First-principles data

rMS-RPBEl predicts that a neutral Ta vacancy in TaTi3C4 (Pm-3m) (32-atom cell) has a density of states within about 0.4 eV of the Fermi energy of 0.230 states/eV per atom.
GGA-PBEsol predicts that Al2Pd4La (I4/mmm) has a density of states within about 0.4 eV of the Fermi energy of 0.437 states/eV per atom, a G_Hill of 35.67 GPa, a polycrystalline Young's modulus (Hill) of 98.46 GPa, a C11 of 194.0 GPa, a C12 of 144.9 GPa and a C13 of 82.91 GPa.
DFT-LDA predicts that a neutral B interstitial defect in AlCo3Sc2 (R-3m) (24-atom cell) has a density of states within about 0.4 eV of the Fermi energy of 0.946 states/eV per atom.
HSE gives a neutral Ca vacancy (8-fold site) in Ag3Ca4Ge (R-3m) (32-atom cell) a density of states within about 0.4 eV of the Fermi energy of 0.362 states/eV per atom.
r²SCAN gives Cl substituting for N (next to 4 Nb, 1 Ti and 1 Zr) in Zr2TiNbN4 (P4mm) (1 in 16) a density of states within about 0.4 eV of the Fermi energy of 0.407 states/eV per atom.
HSE gives Re incorporated on the Pt sublattice (10-fold site) in Pt3Ge2 (Cmcm) (5.56% Re) a density of states within about 0.4 eV of the Fermi energy of 0.306 states/eV per atom.
HSE gives Ga incorporated on the In sublattice in In2PtMg6 (P31m) (1 in 12) a density of states within about 0.4 eV of the Fermi energy of 0.313 states/eV per atom.
GGA-PBEsol gives Pd2Au3In (Fddd) a density of states within about 0.4 eV of the Fermi energy of 0.342 states/eV per atom.
GGA-PBEsol predicts that a neutral Ti-on-Ta antisite (site 1 of 3) in Ti5Ta5W2 (C2/m) (36-atom cell) has a density of states within about 0.4 eV of the Fermi energy of 1.392 states/eV per atom.
DFT-LDA gives Ni incorporated on the Ir sublattice in PdIrLa2 (Fm-3m) (1 in 8) a density of states within about 0.4 eV of the Fermi energy of 0.645 states/eV per atom.
r²SCAN+SOC gives TiHf6C5N2 (Cm) a density of states within about 0.4 eV of the Fermi energy of 0.181 states/eV per atom.
GGA-PBEsol predicts that O incorporated on the C sublattice (next to 4 Hf and 2 Zr) in Zr2HfC3 (I4/mmm) (1 in 15) has a density of states within about 0.4 eV of the Fermi energy of 0.174 states/eV per atom.
r²SCAN+rVV10 gives Fe incorporated on the Be sublattice in B2 CuBe (1 in 16) a density of states within about 0.4 eV of the Fermi energy of 0.288 states/eV per atom, a spin polarization near the Fermi level of -13.46 %, a total spin moment ms of the cell of 2.45 Bohr magnetons and a largest atomic spin magnetic moment of 2.735 Bohr magnetons.
r²SCAN predicts that Co incorporated on the Cr sublattice in Cu2Ni5Cr (I4/mmm) (1 in 4) has a density of states within about 0.4 eV of the Fermi energy of 0.923 states/eV per atom, a spin polarization near the Fermi level of -20.73 %, a total spin moment ms of the cell of 19.6 Bohr magnetons and a largest atomic spin magnetic moment of 2.472 Bohr magnetons.
GGA-PBEsol predicts that a neutral Cu antisite on the Au site (site 1 of 3) in CuAu4Sr2Si3 (P-4m2) (30-atom cell) has a density of states within about 0.4 eV of the Fermi energy of 0.355 states/eV per atom.
SCAN+rVV10 predicts that Al8Ge (I4/mmm) (remark: doubtful) has a density of states within about 0.4 eV of the Fermi energy of 0.425 states/eV per atom.
r²SCAN predicts that a neutral Sn antisite on the Br site in Sn3La5Br (P63/mcm) (36-atom cell) has a density of states within about 0.4 eV of the Fermi energy of 0.775 states/eV per atom.
GGA-PBEsol predicts that Cu incorporated on the Co sublattice (site 1 of 3) in Co3FeB4 (Pm) (1 in 12) has a density of states within about 0.4 eV of the Fermi energy of 0.567 states/eV per atom, a spin polarization near the Fermi level of -15.57 %, a total spin moment ms of the cell of 1.672 Bohr magnetons and a largest atomic spin magnetic moment of 0.607 Bohr magnetons.
r²SCAN-L gives SnNbTi2 (Ama2) a density of states within about 0.4 eV of the Fermi energy of 1.358 states/eV per atom.
r²SCAN gives a neutral W vacancy (site 1 of 3) in TaW6Al (P4/mmm) (32-atom cell) a density of states within about 0.4 eV of the Fermi energy of 0.660 states/eV per atom.
BEEF-vdW predicts that AlNiO4 (Pmmm) has a density of states within about 0.4 eV of the Fermi energy of 0.593 states/eV per atom, a spin polarization near the Fermi level of -60.83 % and a largest atomic spin magnetic moment of 0.312 Bohr magnetons.
r²SCAN predicts that As incorporated on the N sublattice (site 2 of 4) in Zr7C3N4 (Cm) (1 in 12) has a density of states within about 0.4 eV of the Fermi energy of 0.247 states/eV per atom.
v2-sregTM gives K incorporated on the Ti sublattice in C54 TiSi2 (25% K) a density of states within about 0.4 eV of the Fermi energy of 0.502 states/eV per atom.
r²SCAN predicts that a neutral Zn antisite on the Ga site in GaZn2V (P4/mmm) (32-atom cell) has a density of states within about 0.4 eV of the Fermi energy of 0.329 states/eV per atom.